Relaxed structures from a DFT study of interstitial H in amorphous In-Ga-Mg oxide (In:Ga:Mg = 1:1:1)

They can include metastable forms and reference structures, such as a clean host or a free molecule. Learned potentials proposed many of the starting structures, and made any amorphous part.

A periodic cell (Ga22HIn22Mg22O88, charge -1), relaxed in r2SCAN:
155
Lattice="12.4219 0 0 0 12.4219 0 0 0 12.4219" pbc="T T T"
In 1.686 1.228 0.036
O 9.486 2.528 0.107
O 8.785 7.335 0.087
Mg 9.711 9.191 0.072
O 12.011 1.266 0.187
Mg 10.417 0.141 0.348
O 3.481 6.946 0.506
O 11.112 10.677 0.502
O 0.921 6.032 0.679
Mg 7.184 8.158 0.828
O 7.943 10.037 0.763
Ga 8.248 3.653 0.866
O 1.822 11.568 0.851
O 11.076 8.062 1.145
O 5.278 8.623 1.253
In 4.986 0.904 1.533
Mg 1.89 7.802 1.492
O 5.927 11.557 1.45
Mg 5.244 3.949 1.577
O 5.924 5.753 1.741
O 6.843 2.794 1.766
Mg 9.725 6.771 1.823
O 11.833 3.536 1.893
Ga 4.647 7.04 1.954
O 8.85 4.893 2.13
O 1.684 1.585 2.182
O 10.532 0.148 2.335
Mg 0.484 5.167 2.312
Mg 4.72 10.158 2.383
Ga 7.39 10.925 2.503
In 12.09 1.465 2.569
O 4.352 2.549 2.562
In 10.984 10.371 2.576
Ga 2.159 11.241 2.584
O 2.338 4.574 2.711
O 8.169 7.644 2.727
O 2.759 9.469 2.667
O 11.193 5.991 3.033
O 3.8 12.034 3.029
Ga 2.625 2.822 3.125
In 10.376 4 3.336
In 7.249 5.884 3.349
O 1.342 7.021 3.321
O 9.031 10.581 3.348
O 0.442 11.551 3.303
O 7.301 0.26 3.524
Ga 7.183 2.304 3.546
O 6.248 9.865 3.541
O 4.027 6.996 3.633
Mg 9.253 0.204 3.744
O 9.036 2.308 3.701
Ga 12.035 7.353 3.908
O 11.722 9.121 4.025
H 0.307 11.289 4.231
Ga 2.592 5.662 4.259
O 11.659 2.343 4.44
O 6.972 4.117 4.437
Mg 2.746 8.417 4.382
In 7.815 8.855 4.519
In 3.87 0.694 4.868
O 5.843 1.844 4.853
O 2.516 2.296 4.907
O 4.061 4.615 5.117
O 6.736 6.954 5.103
O 9.983 4.498 5.328
O 1.323 4.564 5.501
Ga 5.555 3.524 5.649
O 9.282 0.306 5.725
In 9.761 2.401 5.74
O 2.703 6.924 5.692
In 7 0.045 5.776
O 11.9 7.051 5.754
O 9.321 8.905 5.838
O 3.176 9.69 5.898
Mg 0.47 2.656 5.962
In 4.886 6.508 5.978
Mg 11.189 8.996 6.111
O 6.993 10.394 6.092
In 1.794 11.446 6.105
Mg 7.868 4.897 6.238
Mg 5.076 10.242 6.25
Ga 2.829 3.692 6.437
O 12.154 10.79 6.385
O 4.878 12.178 6.352
Ga 10.752 5.74 6.481
O 8.036 2.965 6.784
O 5.998 4.86 6.973
O 9.071 6.147 7.006
In 1.184 6.263 6.995
O 11.262 1.976 7.132
O 4.461 2.793 7.059
In 10.787 12.14 7.128
Mg 8.382 9.773 7.267
O 1.752 2.444 7.594
O 4.556 7.581 7.724
O 2.759 4.981 7.846
O 11.912 5.287 7.846
O 7.043 0.453 7.879
O 10.687 8.273 8.054
In 3.078 9.219 8.057
Mg 3.549 1.441 8.213
O 9.452 11.067 8.235
O 2.176 11.225 8.181
Ga 7.688 2.127 8.349
O 5.077 10.095 8.297
Ga 9.114 7.278 8.399
O 1.676 7.746 8.4
Ga 5.13 4.058 8.538
O 7.704 8.386 8.468
Ga 5.88 11.718 8.781
O 11.73 0.285 9.044
Ga 11.051 2.054 8.988
Mg 3.443 6.417 9.069
In 5.855 8.223 9.272
Ga 0.78 11.654 9.287
O 9.233 1.99 9.396
O 6.42 2.95 9.404
In 1.689 3.734 9.429
O 4.562 0.334 9.548
O 3.667 2.968 9.566
O 5.126 5.56 9.601
Mg 11.333 5.472 9.742
O 9.424 6.039 9.711
Ga 11.259 8.838 9.657
O 11.868 3.409 9.935
O 7.128 10.896 9.949
O 0.232 10.005 9.978
Ga 9.025 11.038 9.986
O 3.548 8.228 10.222
O 1.995 5.689 10.338
Mg 1.533 7.743 10.4
O 11.96 7.295 10.483
O 9.823 9.481 10.592
O 1.658 12.159 10.814
In 5.026 2.198 10.933
Mg 3.599 11.811 11.008
Mg 8.395 1.6 11.169
O 6.074 7.612 11.319
Mg 5.884 5.525 11.379
O 9.079 12.213 11.393
Ga 9.04 5.888 11.466
O 4.726 10.375 11.61
O 6.566 1.088 11.832
O 1.464 3.262 11.76
O 7.659 4.703 11.861
O 10.832 5.34 11.943
Ga 4.488 8.528 11.856
In 6.703 11.307 11.937
In 0.575 10.48 12.057
O 3.787 1.004 12.245
In 11.577 3.315 12.183
O 4.596 4.114 12.178
In 2.616 5.022 12.21
Ga 12.007 7.051 12.342
O 1.169 8.528 12.253

A periodic cell (Ga22HIn22Mg22O88, charge -1), relaxed in HSE06:
155
Lattice="12.4219 0 0 0 12.4219 0 0 0 12.4219" pbc="T T T"
In 1.669 1.222 0.03
O 9.492 2.578 0.076
O 8.761 7.358 0.097
Mg 9.713 9.197 0.084
O 12.01 1.287 0.187
Mg 10.466 0.108 0.356
O 3.484 6.913 0.494
O 11.134 10.651 0.547
O 0.924 6.005 0.668
O 7.914 10.088 0.761
Ga 8.257 3.687 0.85
Mg 7.193 8.198 0.872
O 1.766 11.578 0.908
O 11.075 8.026 1.109
O 5.268 8.598 1.237
Mg 5.285 3.917 1.533
Mg 1.893 7.755 1.486
O 5.886 11.602 1.465
In 4.765 0.826 1.611
O 6.884 2.812 1.757
O 5.913 5.727 1.771
Mg 9.717 6.781 1.826
O 11.802 3.548 1.881
Ga 4.64 7.011 1.939
O 8.851 4.913 2.134
O 1.683 1.612 2.174
O 10.569 0.166 2.346
Mg 0.466 5.165 2.306
Mg 4.721 10.125 2.375
O 4.334 2.57 2.526
Ga 7.38 10.969 2.504
In 12.095 1.507 2.566
In 10.983 10.405 2.613
Ga 2.117 11.196 2.625
O 2.301 4.58 2.738
O 8.164 7.647 2.738
O 2.767 9.458 2.676
O 11.187 5.991 3.039
Ga 2.622 2.842 3.135
O 3.738 12.022 3.093
In 10.361 4.014 3.336
O 1.329 7.027 3.322
O 9.029 10.61 3.328
In 7.239 5.89 3.356
O 0.44 11.516 3.397
O 7.319 0.271 3.541
Ga 7.187 2.303 3.527
O 6.261 9.873 3.509
O 3.994 6.992 3.604
Mg 9.267 0.219 3.743
O 9.043 2.316 3.707
Ga 12.031 7.349 3.911
O 11.678 9.103 4.016
Ga 2.588 5.676 4.259
H 0.278 11.226 4.31
O 11.676 2.367 4.433
O 6.99 4.125 4.443
Mg 2.764 8.413 4.388
In 7.801 8.868 4.513
O 5.827 1.855 4.826
In 3.811 0.681 4.942
O 2.522 2.312 4.908
O 4.062 4.631 5.12
O 6.68 7.003 5.06
O 9.999 4.485 5.334
O 1.329 4.575 5.52
Ga 5.551 3.531 5.621
O 9.301 0.304 5.723
In 9.784 2.391 5.731
O 2.709 6.927 5.695
In 7.001 0.055 5.765
O 11.898 7.054 5.754
O 9.301 8.921 5.832
O 3.184 9.691 5.915
Mg 0.477 2.672 5.964
In 4.89 6.503 5.987
Mg 11.169 8.998 6.098
O 6.985 10.406 6.073
Mg 7.896 4.845 6.25
In 1.796 11.436 6.163
Mg 5.076 10.258 6.279
O 12.148 10.806 6.329
Ga 2.832 3.712 6.444
O 4.905 12.191 6.358
Ga 10.754 5.741 6.474
O 8.071 2.938 6.786
O 6.016 4.856 6.951
O 9.067 6.145 6.987
In 1.186 6.266 7
O 11.277 1.967 7.119
O 4.464 2.814 7.05
In 10.79 12.131 7.126
Mg 8.374 9.8 7.257
O 1.767 2.46 7.603
O 4.569 7.577 7.726
O 11.907 5.3 7.838
O 7.056 0.445 7.869
O 2.755 4.99 7.852
O 10.687 8.286 8.054
In 3.091 9.192 8.067
Mg 3.571 1.484 8.221
O 2.139 11.144 8.22
O 9.463 11.066 8.242
O 5.089 10.094 8.313
Ga 7.707 2.112 8.351
Ga 9.113 7.291 8.367
O 1.685 7.734 8.404
O 7.706 8.399 8.445
Ga 5.158 4.058 8.524
Ga 5.896 11.724 8.787
O 11.767 0.287 9.008
Ga 11.072 2.051 8.973
Mg 3.453 6.411 9.072
In 5.871 8.22 9.251
Ga 0.769 11.624 9.329
O 9.258 1.986 9.382
O 6.428 2.947 9.376
In 1.711 3.734 9.433
O 4.554 0.33 9.524
O 3.689 2.971 9.575
O 5.141 5.558 9.577
Mg 11.319 5.471 9.726
O 9.423 6.079 9.705
Ga 11.248 8.818 9.673
O 11.883 3.406 9.925
O 0.189 10.005 10.029
O 7.137 10.919 9.972
Ga 9.033 11.028 9.998
O 3.54 8.234 10.218
O 2.018 5.673 10.341
Mg 1.544 7.718 10.406
O 11.976 7.279 10.476
O 9.812 9.462 10.603
O 1.654 12.127 10.849
In 5.056 2.189 10.928
Mg 3.597 11.809 10.972
Mg 8.455 1.575 11.16
O 6.06 7.62 11.279
Mg 5.881 5.532 11.354
O 9.175 12.215 11.377
Ga 9.03 5.927 11.457
O 4.705 10.385 11.631
O 6.617 1.066 11.706
O 1.473 3.25 11.751
Ga 4.491 8.528 11.837
O 7.656 4.746 11.859
O 10.821 5.343 11.917
In 6.659 11.338 11.945
In 0.59 10.44 12.094
O 3.776 0.993 12.227
In 11.563 3.32 12.17
O 4.607 4.109 12.155
In 2.626 5.002 12.202
Ga 11.998 7.007 12.328
O 1.196 8.508 12.257

A periodic cell (Ga22HIn22Mg22O88, charge -1), relaxed in r2SCAN:
155
Lattice="12.4219 0 0 0 12.4219 0 0 0 12.4219" pbc="T T T"
In 1.578 1.114 0.09
O 8.829 7.291 0.064
Mg 9.707 9.169 0.05
O 9.505 2.44 0.224
Mg 10.509 0.215 0.435
O 3.519 6.918 0.429
O 11.005 10.679 0.496
O 0.954 6.005 0.649
Mg 7.21 8.073 0.804
O 7.959 9.928 0.751
Ga 8.318 3.662 0.889
O 11.11 8.063 1.14
O 5.315 8.606 1.221
In 5.134 0.927 1.327
O 1.197 11.589 1.317
O 6.057 11.558 1.436
Mg 1.952 7.77 1.46
Mg 5.279 3.918 1.574
O 5.984 5.717 1.7
O 6.909 2.79 1.767
Mg 9.783 6.721 1.804
Ga 4.692 7.004 1.869
O 11.975 3.433 2.009
O 1.756 1.673 2.126
O 8.911 4.865 2.17
Mg 0.555 5.144 2.304
Mg 4.808 10.169 2.342
O 10.985 0.127 2.529
In 11.102 10.346 2.538
Ga 7.507 10.893 2.466
O 4.479 2.452 2.584
O 2.5 4.668 2.564
O 2.834 9.525 2.643
O 8.217 7.576 2.738
Ga 2.225 11.289 2.763
O 3.958 12.027 2.947
Ga 2.731 2.927 2.986
O 11.263 5.989 3.042
In 0.111 1.279 3.273
In 10.484 3.953 3.342
In 7.273 5.817 3.348
O 1.391 7.053 3.275
O 9.16 10.627 3.261
O 7.475 0.268 3.481
Ga 7.316 2.26 3.514
O 4.058 7.049 3.527
O 6.358 9.855 3.502
Mg 9.445 0.194 3.706
O 9.17 2.274 3.721
Ga 12.1 7.384 3.881
O 11.805 9.171 4.029
Ga 2.724 5.729 4.157
O 1.282 12.035 4.185
Mg 2.804 8.467 4.325
O 7.054 4.036 4.431
In 7.778 8.742 4.496
In 4.064 0.921 4.569
O 2.609 2.37 4.739
O 11.741 2.495 4.74
O 6.014 1.754 4.916
O 4.196 4.615 4.943
O 6.738 6.883 5.105
O 9.968 4.532 5.307
O 1.413 4.697 5.385
Ga 5.639 3.521 5.64
O 2.789 6.994 5.606
In 7.27 0.115 5.738
O 9.4 0.315 5.71
O 11.914 7.13 5.739
In 9.795 2.427 5.812
O 9.166 9.092 5.893
O 3.026 9.724 5.889
In 4.857 6.447 6.067
Mg 11.093 9.069 6.11
In 1.668 11.335 6.127
Mg 7.921 4.92 6.246
O 6.693 10.639 6.159
Ga 2.879 3.683 6.264
Mg 4.76 10.623 6.318
O 3.71 12.378 6.337
Mg 0.184 3.215 6.412
Ga 10.772 5.805 6.399
O 12.072 10.809 6.478
O 8.074 2.983 6.833
O 4.488 2.76 6.933
In 1.306 6.279 6.894
O 6.061 4.857 6.972
O 9.116 6.221 6.979
Mg 8.093 9.852 7.317
In 10.763 12.152 7.261
O 11.155 1.993 7.363
O 1.75 2.666 7.451
O 3.244 5.107 7.542
O 12.01 5.092 7.612
O 4.557 7.673 7.717
O 6.821 0.582 7.771
Mg 3.465 1.362 7.988
O 10.727 8.272 8.046
In 3.077 9.256 8.163
O 9.269 11.135 8.212
O 2.011 11.248 8.221
O 4.912 10.302 8.255
Ga 7.585 2.189 8.396
Ga 4.959 4.119 8.438
Ga 9.156 7.319 8.408
O 1.711 7.679 8.387
O 7.66 8.33 8.486
Ga 5.855 11.774 8.817
Mg 3.361 6.371 9.043
O 11.532 0.172 9.248
Ga 10.914 1.969 9.225
In 5.895 7.732 9.279
O 6.325 3.06 9.39
O 4.509 0.408 9.523
O 9.067 1.91 9.511
O 3.662 3.049 9.453
Ga 0.778 11.793 9.483
H 1.452 1.342 9.585
In 1.578 3.294 9.619
Mg 11.449 5.429 9.612
O 5.17 5.654 9.588
O 9.518 6.02 9.677
Ga 11.28 8.857 9.66
O 7.143 11.012 9.919
O 11.743 3.431 9.997
O 0.223 10.005 10.015
Ga 9.063 11.109 10.013
O 1.929 5.505 10.201
O 3.526 8.176 10.228
Mg 1.51 7.729 10.396
O 11.956 7.258 10.469
O 9.798 9.489 10.551
In 4.935 2.19 10.836
Mg 3.649 11.786 10.96
O 1.712 11.824 11.099
Mg 8.329 1.556 11.308
Mg 5.929 5.415 11.392
Ga 9.119 5.85 11.439
O 6.107 7.519 11.37
O 9.012 12.168 11.533
O 4.754 10.357 11.623
O 7.739 4.652 11.84
Ga 4.522 8.504 11.819
O 6.448 1.099 11.875
O 1.476 3.226 11.872
In 6.764 11.209 11.932
O 11.967 1.231 12.137
In 2.616 5.002 12.135
O 10.838 5.323 12.087
O 3.702 0.958 12.226
O 4.609 4.064 12.165
In 0.517 10.395 12.157
In 11.615 3.282 12.303
Ga 12.009 7 12.343
O 1.187 8.479 12.252

A periodic cell (Ga22HIn22Mg22O88, charge -1), relaxed in HSE06:
155
Lattice="12.4219 0 0 0 12.4219 0 0 0 12.4219" pbc="T T T"
In 1.563 1.134 0.083
O 8.809 7.306 0.061
Mg 9.699 9.176 0.06
O 9.493 2.472 0.21
Mg 10.524 0.195 0.44
O 3.518 6.901 0.398
O 11.03 10.669 0.523
O 0.955 6.012 0.651
O 7.941 9.951 0.748
Mg 7.206 8.095 0.817
Ga 8.318 3.693 0.885
O 11.092 8.051 1.12
O 5.3 8.604 1.201
In 5.064 0.907 1.321
O 1.26 11.623 1.3
O 6.037 11.572 1.442
Mg 5.302 3.908 1.532
Mg 1.955 7.726 1.46
O 5.975 5.711 1.71
O 6.931 2.815 1.776
Mg 9.764 6.731 1.808
Ga 4.684 6.994 1.835
O 11.931 3.448 2.003
O 1.729 1.689 2.132
O 8.901 4.88 2.183
Mg 0.528 5.135 2.289
Mg 4.805 10.162 2.341
O 10.998 0.113 2.544
O 4.466 2.472 2.527
Ga 7.491 10.915 2.471
O 2.451 4.668 2.595
In 11.063 10.341 2.559
O 8.198 7.576 2.749
O 2.849 9.558 2.663
Ga 2.24 11.311 2.774
Ga 2.73 2.931 2.974
O 11.251 5.995 3.048
O 3.962 12.065 2.967
O 9.143 10.65 3.248
In 0.116 1.261 3.289
In 10.467 3.963 3.341
O 1.374 7.077 3.285
In 7.248 5.824 3.359
O 7.484 0.282 3.49
Ga 7.332 2.268 3.509
O 4.005 7.051 3.466
O 6.354 9.864 3.493
Mg 9.447 0.201 3.705
O 9.184 2.276 3.734
Ga 12.091 7.383 3.888
O 11.755 9.16 4.029
Ga 2.721 5.739 4.151
O 1.284 12.025 4.197
Mg 2.819 8.467 4.314
O 7.085 4.047 4.448
In 7.739 8.736 4.498
In 4.068 0.936 4.599
O 2.642 2.39 4.729
O 11.771 2.469 4.753
O 6.016 1.768 4.899
O 4.213 4.636 4.935
O 6.655 6.926 5.064
O 10.017 4.496 5.324
O 1.43 4.705 5.415
Ga 5.641 3.538 5.619
O 2.803 6.998 5.6
In 7.283 0.133 5.737
O 9.409 0.303 5.71
O 11.913 7.128 5.744
In 9.844 2.399 5.811
O 9.136 9.09 5.88
O 3.044 9.726 5.883
In 4.847 6.427 6.103
Mg 11.065 9.065 6.101
O 6.692 10.668 6.145
In 1.667 11.309 6.128
Ga 2.897 3.699 6.268
Mg 7.964 4.84 6.263
Mg 4.761 10.655 6.314
O 3.684 12.387 6.344
Mg 0.213 3.197 6.419
Ga 10.792 5.79 6.402
O 12.069 10.798 6.478
O 8.133 2.938 6.846
O 4.505 2.769 6.912
O 9.119 6.201 6.947
In 1.317 6.283 6.893
O 6.097 4.846 6.967
Mg 8.084 9.861 7.31
In 10.762 12.133 7.262
O 11.177 1.95 7.374
O 1.781 2.676 7.451
O 3.304 5.132 7.527
O 12.023 5.103 7.623
O 4.585 7.675 7.733
O 6.825 0.579 7.766
Mg 3.482 1.408 7.991
O 10.704 8.278 8.043
In 3.12 9.228 8.13
O 4.914 10.323 8.235
O 9.268 11.133 8.223
O 1.995 11.169 8.214
Ga 7.616 2.164 8.406
Ga 4.989 4.121 8.434
Ga 9.148 7.299 8.371
O 1.732 7.671 8.376
O 7.666 8.323 8.477
Ga 5.85 11.783 8.814
Mg 3.332 6.364 9.079
O 11.586 0.13 9.228
Ga 10.941 1.934 9.238
In 5.928 7.681 9.269
O 6.356 3.049 9.385
O 3.704 3.057 9.437
O 4.504 0.412 9.516
O 9.09 1.855 9.519
Ga 0.751 11.636 9.471
In 1.603 3.282 9.644
Mg 11.464 5.409 9.621
O 5.182 5.655 9.586
H 1.503 1.425 9.683
O 9.529 6.04 9.671
Ga 11.236 8.812 9.676
O 7.134 11.045 9.938
O 11.727 3.412 10.01
O 0.254 9.878 10.042
Ga 9.046 11.117 10.024
O 1.927 5.404 10.166
O 3.485 8.2 10.232
Mg 1.459 7.941 10.362
O 11.97 7.242 10.472
O 9.803 9.511 10.568
In 4.947 2.189 10.822
Mg 3.619 11.797 10.939
O 1.675 11.805 11.071
Mg 8.333 1.544 11.324
Mg 5.917 5.425 11.398
Ga 9.118 5.87 11.433
O 6.087 7.534 11.35
O 9.026 12.166 11.548
O 4.733 10.377 11.62
O 7.733 4.687 11.844
Ga 4.51 8.518 11.796
O 6.431 1.101 11.883
O 1.454 3.242 11.927
In 6.73 11.217 11.941
O 11.956 1.232 12.148
O 4.601 4.071 12.144
In 2.6 5.008 12.114
O 10.83 5.327 12.078
O 3.674 0.962 12.201
In 0.539 10.401 12.211
In 11.598 3.279 12.303
Ga 12.005 6.987 12.34
O 1.191 8.497 12.287

A periodic cell (Ga22HIn22Mg22O88, charge -1), relaxed in r2SCAN:
155
Lattice="12.4219 0 0 0 12.4219 0 0 0 12.4219" pbc="T T T"
O 9.546 2.586 0.124
O 8.799 7.389 0.093
Mg 9.758 9.254 0.172
O 12.052 1.257 0.258
Mg 10.442 0.137 0.425
O 3.469 6.931 0.486
O 11.163 10.697 0.62
O 0.899 5.985 0.701
O 2.016 11.5 0.684
Ga 8.318 3.751 0.837
Mg 7.193 8.217 0.827
O 7.941 10.113 0.8
O 11.103 8.048 1.181
O 5.278 8.612 1.243
Mg 5.35 3.91 1.504
Mg 1.879 7.77 1.481
O 5.873 11.592 1.483
In 4.704 0.788 1.686
O 5.931 5.745 1.731
O 6.996 2.887 1.788
Mg 9.719 6.826 1.849
Ga 4.641 7.019 1.919
O 1.862 1.624 2.099
O 11.875 3.449 2.098
O 8.877 4.973 2.139
O 10.509 0.235 2.393
Mg 0.503 5.154 2.374
Mg 4.721 10.125 2.388
Ga 7.418 11.008 2.52
Ga 2.073 11.13 2.467
In 12.273 1.301 2.552
O 4.489 2.582 2.578
O 2.738 9.388 2.6
O 2.379 4.581 2.693
O 8.141 7.677 2.744
In 11.114 10.513 2.753
Ga 2.757 2.852 3.121
O 11.173 6.006 3.096
O 3.693 11.914 3.077
O 0.494 11.616 3.211
In 10.329 4.061 3.343
O 1.34 6.994 3.321
In 7.203 5.935 3.367
O 9.07 10.6 3.417
O 7.376 0.32 3.461
Ga 7.261 2.34 3.538
O 6.275 9.905 3.529
O 4.06 7.006 3.617
Mg 9.287 0.233 3.842
O 9.144 2.386 3.861
Ga 12.058 7.358 3.953
O 11.72 9.106 4.15
Ga 2.637 5.648 4.237
Mg 2.739 8.405 4.34
O 7.096 4.221 4.52
In 7.826 8.918 4.521
O 12.109 1.657 4.681
H 0.155 0.844 4.926
O 6.101 1.925 4.941
O 2.666 2.313 4.87
In 3.331 0.377 4.988
O 4.092 4.609 5.076
O 6.757 6.945 5.207
O 10.857 4.08 5.405
O 1.353 4.583 5.485
Ga 5.559 3.515 5.689
O 2.718 6.93 5.655
In 6.868 0.101 5.774
O 9.155 0.38 5.816
O 11.953 7.014 5.804
In 9.524 2.474 5.95
O 9.226 8.818 5.949
O 3.101 9.677 5.878
In 4.833 6.535 5.974
In 1.434 11.198 6.008
O 6.94 10.447 6.098
Mg 0.157 2.981 6.162
Mg 11.102 8.929 6.173
Mg 7.619 5.168 6.321
Mg 5.016 10.28 6.266
O 4.78 12.215 6.267
Ga 2.81 3.627 6.377
Ga 10.952 5.589 6.487
O 11.934 10.718 6.571
O 9.243 5.98 6.86
O 7.957 3.235 6.978
O 5.842 4.92 7.02
In 1.274 6.28 7.001
O 4.424 2.782 7.079
O 11.091 1.983 7.241
In 10.626 12.171 7.216
Mg 8.248 9.751 7.322
O 1.651 2.508 7.565
O 4.503 7.636 7.709
O 2.858 4.973 7.823
O 6.936 0.54 7.907
O 12.078 5.184 7.907
O 10.716 8.202 8.081
In 3.065 9.284 8.092
O 2.042 11.208 8.089
Mg 3.508 1.436 8.235
Ga 9.159 7.19 8.252
O 5.081 10.119 8.306
O 9.352 11.01 8.287
Ga 7.551 2.216 8.442
O 1.687 7.76 8.408
O 7.671 8.202 8.381
Ga 4.928 4.121 8.552
Ga 5.871 11.735 8.857
O 11.622 0.261 9.105
Ga 10.949 2.037 9.097
Mg 3.389 6.475 9.075
In 5.84 8.125 9.256
Ga 0.71 11.651 9.267
O 9.124 2.002 9.442
O 6.28 3.075 9.436
In 1.615 3.761 9.387
O 4.501 0.317 9.575
O 3.565 2.959 9.599
O 5.072 5.652 9.614
O 9.443 6.021 9.656
Ga 11.22 8.819 9.692
Mg 11.353 5.45 9.779
O 11.815 3.382 10.002
O 0.212 9.993 10
O 7.127 10.89 9.996
Ga 9.02 11.039 10.059
O 3.51 8.265 10.238
O 1.953 5.69 10.322
Mg 1.497 7.766 10.407
O 11.94 7.28 10.502
O 9.835 9.493 10.667
O 1.632 12.242 10.729
In 5.012 2.196 10.936
Mg 3.539 11.798 11.078
Mg 8.44 1.589 11.236
O 6.077 7.63 11.316
Mg 5.887 5.532 11.358
Ga 9.054 5.969 11.429
O 9.162 12.228 11.434
O 4.726 10.39 11.619
O 6.612 1.087 11.704
O 1.415 3.296 11.791
O 7.686 4.771 11.842
Ga 4.491 8.551 11.845
O 10.818 5.347 11.972
In 6.654 11.365 11.974
In 0.559 10.469 12.067
O 3.8 1.023 12.25
O 4.603 4.119 12.151
In 2.615 5.022 12.196
In 11.607 3.332 12.277
O 1.14 8.505 12.259
In 1.702 1.258 12.381
Ga 12.002 7.039 12.367

A periodic cell (Ga22HIn22Mg22O88, charge -1), relaxed in HSE06:
155
Lattice="12.4219 0 0 0 12.4219 0 0 0 12.4219" pbc="T T T"
O 9.536 2.613 0.117
O 8.76 7.387 0.108
O 12.037 1.252 0.244
Mg 9.7 9.231 0.17
Mg 10.426 0.141 0.448
O 1.922 11.453 0.47
O 3.436 6.786 0.55
O 0.858 5.908 0.706
O 11.048 10.674 0.697
Ga 8.314 3.773 0.84
O 7.915 10.117 0.806
Mg 7.184 8.226 0.895
O 11.094 8.021 1.108
O 5.225 8.606 1.183
Mg 5.35 3.923 1.544
Mg 1.891 7.674 1.49
O 5.882 11.606 1.484
In 4.737 0.809 1.68
O 5.954 5.765 1.74
O 7.004 2.923 1.817
Mg 9.72 6.834 1.854
Ga 4.629 7.007 1.906
O 1.846 1.636 2.056
O 11.844 3.436 2.091
O 8.888 4.983 2.144
Ga 2.066 11.113 2.298
O 10.495 0.262 2.415
Mg 0.488 5.119 2.389
Mg 4.717 10.128 2.357
In 12.274 1.298 2.53
O 2.723 9.379 2.544
Ga 7.406 11.016 2.53
O 4.489 2.579 2.593
O 2.348 4.551 2.743
O 8.156 7.687 2.773
In 11.068 10.549 2.816
O 0.495 11.592 3.046
O 3.631 11.915 2.964
Ga 2.75 2.821 3.127
O 11.175 6.004 3.103
In 10.325 4.066 3.347
O 1.339 6.984 3.333
In 7.211 5.956 3.383
O 7.363 0.339 3.463
O 6.273 9.865 3.481
O 9.043 10.626 3.452
Ga 7.279 2.388 3.562
O 4.058 7.001 3.609
Mg 9.266 0.265 3.852
O 9.151 2.406 3.883
Ga 12.063 7.347 3.963
O 11.653 9.078 4.13
Ga 2.631 5.63 4.256
Mg 2.751 8.399 4.32
O 7.117 4.265 4.535
In 7.812 8.931 4.549
O 12.169 1.629 4.662
In 3.214 0.308 4.916
H 0.229 0.831 4.91
O 2.673 2.286 4.876
O 6.184 1.978 4.988
O 4.099 4.601 5.098
O 6.734 6.964 5.211
O 10.876 4.065 5.401
O 1.364 4.571 5.525
In 6.855 0.093 5.727
Ga 5.553 3.516 5.723
O 2.726 6.918 5.653
O 9.164 0.391 5.819
O 11.97 7.012 5.81
O 3.093 9.633 5.893
In 9.529 2.473 5.966
In 4.829 6.525 5.965
O 9.192 8.796 5.999
O 4.791 12.185 6.008
O 6.941 10.435 6.057
In 1.446 11.122 6.087
Mg 0.173 2.95 6.152
Mg 11.074 8.935 6.158
Mg 5.004 10.295 6.232
Mg 7.639 5.164 6.335
Ga 2.814 3.614 6.402
Ga 10.983 5.57 6.477
O 11.894 10.731 6.474
O 9.277 5.986 6.849
O 8.007 3.263 7.014
O 5.853 4.921 7.04
In 1.295 6.29 7.022
O 4.411 2.776 7.117
O 11.102 1.969 7.233
In 10.625 12.153 7.211
Mg 8.198 9.769 7.345
O 1.654 2.522 7.61
O 4.537 7.604 7.726
O 2.875 4.977 7.838
O 6.909 0.546 7.851
O 12.09 5.215 7.918
O 10.771 8.256 8.092
In 3.145 9.269 8.149
O 1.966 11.088 8.14
Ga 9.223 7.234 8.204
O 5.05 10.207 8.229
O 9.343 11.013 8.286
Mg 3.416 1.503 8.372
Ga 7.545 2.199 8.428
O 1.746 7.746 8.438
O 7.698 8.185 8.395
Ga 4.937 4.104 8.565
Ga 5.871 11.749 8.846
O 11.609 0.249 9.096
Ga 10.945 2.022 9.088
Mg 3.381 6.453 9.092
In 5.938 7.733 9.237
O 9.118 1.974 9.431
O 6.29 3.066 9.437
In 1.598 3.763 9.42
Ga 0.746 11.732 9.363
O 4.555 0.382 9.58
O 5.134 5.672 9.633
O 9.438 6.08 9.646
O 3.589 3.047 9.652
Ga 11.26 8.854 9.714
Mg 11.326 5.458 9.765
O 11.795 3.381 9.99
O 7.144 10.973 10.002
O 0.202 10.1 10.138
Ga 9.03 11.061 10.061
O 1.982 5.668 10.347
O 3.523 8.25 10.275
O 1.83 0.276 10.443
Mg 1.538 7.704 10.44
O 11.963 7.291 10.488
O 9.861 9.518 10.675
In 5.032 2.204 10.958
Mg 3.537 11.877 11.052
Mg 8.447 1.6 11.235
O 6.095 7.606 11.324
Ga 9.034 5.993 11.414
O 9.166 12.241 11.448
Mg 5.861 5.522 11.456
O 4.744 10.477 11.595
O 6.628 1.126 11.756
O 1.383 3.307 11.779
O 7.683 4.786 11.842
Ga 4.579 8.653 11.763
O 10.799 5.342 11.926
In 6.676 11.41 11.975
O 4.613 4.095 12.184
In 2.606 4.975 12.222
In 0.392 10.259 12.218
O 3.803 1.046 12.28
In 1.686 1.275 12.325
In 11.588 3.328 12.268
Ga 11.988 6.961 12.348
O 1.152 8.4 12.284
